{"compound": "ordered Mo1.5W1.5Pt", "space_group": "C2", "method": "MACE-MPA-0 (machine-learned potential)", "formation energy from the elements [eV per atom]": 0.03}
{"compound": "InGa2Al3Sb6", "space_group": "Pmm2", "method": "AM05", "remark": "doubtful: it includes the strain energy of another functional's geometry", "formation energy from the elements [eV per atom]": -0.09}
{"compound": "Ti-Ag-Au compound Ti2AgAu5", "space_group": "Cmmm", "method": "HSE06", "formation energy from the elements [eV per atom]": -0.22}
{"compound": "Ca2OBrI", "space_group": "C2/m", "method": "PBEsol", "formation energy from the elements [eV per atom]": -2.42}
{"compound": "HgAl4As4S", "space_group": "R3m", "method": "HSE06", "formation energy from the elements [eV per atom]": -0.59}
{"compound": "InGaNAs", "space_group": "Pmn21", "method": "r2SCAN", "formation energy from the elements [eV per atom]": -0.23}
{"compound": "Ca2Os2Ge2C", "space_group": "C2/m", "method": "HSE06", "formation energy from the elements [eV per atom]": -0.42}
{"compound": "AgYS2 (silver yttrium sulfide)", "space_group": "I41/amd", "method": "r2SCAN", "formation energy from the elements [eV per atom]": -1.57}
{"compound": "Cs2KTl3I6 (cesium potassium thallium iodide)", "space_group": "Cm", "method": "PBEsol", "formation energy from the elements [eV per atom]": -1.19}
{"compound": "tin disulfide", "space_group": "Fd-3m", "expt.": "SnS2 (P-3m1): formation enthalpy = -153.6 kJ/mol (298 K)", "method": "mBEEF", "formation energy from the elements [eV per atom]": -0.43}
{"compound": "HfGeSe4", "space_group": "I41/a", "method": "AM05", "remark": "doubtful: it includes the strain energy of another functional's geometry", "formation energy from the elements [eV per atom]": -0.61}
{"compound": "RbCdIrI3BrCl2", "space_group": "P1", "method": "r2SCAN", "formation energy from the elements [eV per atom]": -1.03}
{"compound": "CaOF", "space_group": "C2/m", "method": "PBEsol", "formation energy from the elements [eV per atom]": -3.00}
{"compound": "YScC (yttrium scandium carbide)", "space_group": "P2/m", "method": "r2SCAN", "formation energy from the elements [eV per atom]": -0.53}
{"compound": "Ca-Pd-Zn compound CaPdZn6", "space_group": "P4/mmm", "method": "MACE-MPA-0 (machine-learned potential)", "formation energy from the elements [eV per atom]": -0.23}
{"compound": "Ta-Nb-Zn-Ni compound TaNbZnNi", "space_group": "P4mm", "method": "PET-OMat-S (machine-learned potential)", "formation energy from the elements [eV per atom]": -0.13}
{"compound": "AlGe3C3N", "space_group": "Pm", "method": "PBEsol", "formation energy from the elements [eV per atom]": 0.02}
{"compound": "Co-Cu compound Co3Cu", "space_group": "P4/mmm", "method": "mBEEF", "formation energy from the elements [eV per atom]": -0.01}
{"compound": "CdMg2SeTe2", "space_group": "C222", "method": "vdW-DF", "formation energy from the elements [eV per atom]": -0.82}
{"compound": "Cd4S3Se", "space_group": "I4/mmm", "method": "r2SCAN+SOC", "formation energy from the elements [eV per atom]": -0.71}
{"compound": "thiophosphoryl fluoride", "space_group": "Pmn21", "method": "r2SCAN+D4", "formation energy from the elements [eV per atom]": -2.14}
{"compound": "Y2Sc3In2N7 (yttrium scandium indium nitride)", "space_group": "R3m", "method": "MACE-MPA-0 (machine-learned potential)", "formation energy from the elements [eV per atom]": -1.22}
{"compound": "WNb3C4 (tungsten niobium carbide)", "space_group": "P-6m2", "method": "r2SCAN+D3(BJ)-ATM", "formation energy from the elements [eV per atom]": -0.23}
{"compound": "Ag2GaInS4 (silver gallium indium sulfide)", "space_group": "I-4", "method": "r2SCAN", "formation energy from the elements [eV per atom]": -0.61}
{"compound": "LiCd2AlO4 (lithium cadmium aluminum oxide)", "space_group": "I-42m", "method": "r2SCAN+D3(BJ)-ATM", "remark": "doubtful: it includes the strain energy of another functional's geometry", "formation energy from the elements [eV per atom]": -2.03}
{"compound": "Ag-Sn compound AgSn3", "space_group": "P4/mmm", "method": "r2SCAN", "formation energy from the elements [eV per atom]": 0.20}
{"compound": "Zr4AgSnC2 (zirconium silver tin carbide)", "space_group": "P-6m2", "method": "r2SCAN", "formation energy from the elements [eV per atom]": -0.73}
{"compound": "CaIr2SiGe", "space_group": "I4mm", "method": "WC", "formation energy from the elements [eV per atom]": -0.81}
{"compound": "HfTi2Au", "space_group": "P4/mmm", "method": "HSE06", "formation energy from the elements [eV per atom]": -0.20}
{"compound": "Ni5PtB6 (nickel platinum boride)", "space_group": "Cm", "method": "r2SCAN+rVV10", "formation energy from the elements [eV per atom]": -0.11}
{"compound": "Pb3Zn2S5 (lead zinc sulfide)", "space_group": "R3m", "method": "r2SCAN+rVV10+SOC", "formation energy from the elements [eV per atom]": -0.70}
{"compound": "calcium hexafluorotitanate", "space_group": "Fm-3m", "method": "LDA", "formation energy from the elements [eV per atom]": -3.83}